[r2SCAN meta-GGA] MgZrMn2Ge2 (P4mm): maximum local spin magnetic moment μ_spin within a sphere = 3.52 μ_B, altermagnetic stabilisation energy, min E_other − min E_AM = -45 meV per magnetic atom
[r²SCAN+U+rVV10] Cl6CrCs2Sr (I4/mmm, #139): calculated direct band gap = 1.43 eV
[r²SCAN+rVV10] Br6SiY4 (Pbam, #55): Y-4d N(E_F) per eV per Y atom = 0.75, Si-3p N(E_F) per eV per Si atom = 0.051, Br-4p N(E_F) per eV per Br atom = 0.038
[r2SCAN meta-GGA] FeRh2Ru (P4/mmm, #123): EFG V_zz (Fe) = -2.26 ×10²¹ V/m², asymmetry parameter of the electric field gradient at Fe = 0.00, EFG V_zz (Ru) = -1.75 ×10²¹ V/m², asymmetry parameter of the electric field gradient at Ru = 0.00, magnitude of the Ru quadrupole coupling constant = 19.5 MHz, position of the highest-frequency peak in the ruthenium NQR spectrum = 5.84 MHz
[r2SCAN meta-GGA] AlAsGaP (R3m, #160): calculated V(∂E_g^dir/∂V) = -5.44 eV, bulk modulus = 80.7 GPa
[r2SCAN meta-GGA] Ba3Ga2Si2 (Immm, #71): Ba-5d N(E_F) per eV per Ba atom = 0.50, Ga-4s N(E_F) per eV per Ga atom = 0.030, Ga-4p N(E_F) per eV per Ga atom = 0.22, Si-3p N(E_F) per eV per Si atom = 0.15
[r2SCAN meta-GGA] BaIn2NiPt (P4/nmm, #129): free-carrier plasma energy without interband screening = 4.37 eV, lowest principal unscreened plasma frequency = 2.93 eV, lowest plasmon energy ħω_pl = 10.98 eV, negative of the ratio of the real to the imaginary part of the permittivity at 633 nm = 0.64, absorptance averaged over the solar spectrum in the opaque limit = 38 %, visible light transmittance of a 10 nm film = 37 %
[r2SCAN meta-GGA] Ca2CeN4Pu (P2/m, #10): absolute local spin moment on Pu including SOC = 3.46 μ_B, net spin magnetic moment including spin–orbit interaction = 3.84 μB per formula unit
[r2SCAN meta-GGA] GaNiY (P-62m, #189): first-neighbor distance r(Ni–Ga) = 2.53 Å, first-neighbor distance r(Y–Ni) = 2.82 Å
[r²SCAN+rVV10] CaCl5GeK (C2/c, #15): ΔE_hull = 73 meV/atom, cohesive energy E_c = 3.67 eV/atom, D_calc = 2.33 g/cc
[r²SCAN+rVV10] Cs4Te4Zr (P42/nmc, #137): formation energy from the elements = -1.28 eV/atom
[r²SCAN+U] CrKO7P2 (P21/c, #14): effective mass of holes at 17° to the ab-plane normal = 34 m0
[r²SCAN+rVV10] BaBiPt (C2/m, #12): L* (CIELAB colour) = 71, CIE a* = -1, CIELAB yellow-blue coordinate b* = 7, chroma in the CIE L*a*b* colour space = 7
[r²SCAN+rVV10] AsBa (P-6m2, #187): mean atomic volume = 35.8 Å^3/atom
[r²SCAN + spin-orbit coupling] CeF7K3 (Cm, #8): spin splitting ΔE_VB = 0.00 meV, conduction-band spin splitting Δ_c = 1 meV
[r2SCAN meta-GGA] MgPd3Ti2 (P4/mmm, #123): Bader volume averaged over Mg sites = 5.6 Å^3, Bader volume averaged over Ti sites = 10.7 Å^3, Bader volume averaged over Pd sites = 22.1 Å^3
[r2SCAN meta-GGA] CdPt6Sn (P4/mmm, #123): density of states at the Fermi energy = 0.75 per eV per atom
[r2SCAN meta-GGA] Ba3In2Ge3 (Cmcm): interband part of Im ε(ω) at a photon energy of 0.5 eV = 16, interband part of Im ε(ω) at a photon energy of 0.75 eV = 14, interband part of Im ε(ω) at a photon energy of 1 eV = 15, interband part of Im ε(ω) at a photon energy of 1.25 eV = 15, interband part of Im ε(ω) at a photon energy of 1.5 eV = 16, interband part of Im ε(ω) at a photon energy of 2 eV = 21
[r2SCAN meta-GGA] AlGaTaZn (I-4m2, #119): B_0 = 138 GPa
[r2SCAN meta-GGA] CaPd4Sn3Sr2 (P-4m2, #115): small-sphere absorption in water over the 400–700 nm range = 28 μm²/μm³, small-sphere absorption in water over the 700–1350 nm range = 7.9 μm²/μm³
[r2SCAN meta-GGA] Co4MnS8 (C2/m) (remark: metallic, and in good metals electrons carry most of the heat): K/μ = 1.59, compressional wave velocity = 5.41 km s⁻¹, transverse acoustic velocity = 3.16 km s⁻¹, mean acoustic wave velocity = 3.51 km s⁻¹, Debye temperature T_D = 418 K, amorphous limit of the lattice thermal conductivity = 1.0 W/mK
[r²SCAN+U] Rb2NaTi3F12 (P21/m): total magnetic moment per atom = 0.11 μB/atom
[r²SCAN+rVV10 shifted to the HSE06 gap] Mg2P2Se6 (R-3, #148): static refractive index n(0) = 2.52, high-frequency dielectric constant = 6.36, index of refraction at 589 nm = 2.68, optical birefringence (λ → ∞) = 0.343, birefringence value (Δn) at λ = 589 nm = 0.414, Abbe number = 12
[r2SCAN meta-GGA] Gd2US5 (Pnma): electron density-of-states effective mass = 0.65 m0, conduction band effective density of states N_c at 300 K = 1.3e+19 cm^-3, CB1–CB2 separation within the CBM spin channel = 0.09 eV, exchange splitting between the conduction band minima of the two spin channels = 0.38 eV, hole effective mass m_p* = 2.7 m0, valence-band density-of-states effective mass = 2.2 m0
[r2SCAN meta-GGA] Ag3O14P2Sb3 (P21/c, #14): C11 = 238 GPa, C12 = 33.6 GPa, C13 = 71.1 GPa, C22 = 220 GPa, C23 = 88.8 GPa, C33 = 213 GPa
[r²SCAN+rVV10] Mg3Si4O10(OH)2 (P-1): average Bader charge of Mg = 1.76 e, average Bader charge of H = 0.58 e, average Bader charge of Si = 3.35 e, average Bader charge of O = -1.65 e
[r²SCAN+rVV10] BBaBiSe4 (C2/m, #12): energy separation ΔE to the next valence band = 0.40 eV
[r2SCAN meta-GGA] IrLa4Pt (C2/c, #15): free-carrier plasma frequency = 2.78 eV, Fermi velocity v_F (rms) = 3.09 ×10⁵ m/s, resistivity–mean free path product (ρλ) = 21.0 ×10⁻¹⁶ Ω m², minimum plasma energy ħω_p = 2.44 eV, largest intraband plasma frequency = 3.04 eV, ρλ product along the best axis = 17.3 ×10⁻¹⁶ Ω m²
[r2SCAN meta-GGA] ZrTi5Zn4 (P4/mmm): reflectivity (450 nm) = 55 %, reflectivity (550 nm) = 55 %, reflectivity (633 nm) = 57 %, reflectivity (650 nm) = 58 %
[r2SCAN meta-GGA] InMg2Zr (P4/mmm, #123): magnitude of the Zr quadrupole coupling constant = 5.40 MHz, position of the highest-frequency peak in the zirconium NQR spectrum = 1.62 MHz, EFG V_zz (In) = 13.1 ×10²¹ V/m², asymmetry parameter of the electric field gradient at In = 0.00, magnitude of the In quadrupole coupling constant = 244 MHz, position of the highest-frequency peak in the indium NQR spectrum = 40.7 MHz
[r2SCAN meta-GGA] Li2YNpF8 (I-4): mean atomic volume = 12.7 Å^3/atom
[r²SCAN shifted to the HSE06 gap] CuO8P3 (C2/m, #12): static refractive index n(0) = 1.63, high-frequency dielectric constant = 2.66, index of refraction at 589 nm = 1.65, optical birefringence (λ → ∞) = 0.032, birefringence value (Δn) at λ = 589 nm = 0.034, Abbe number = 59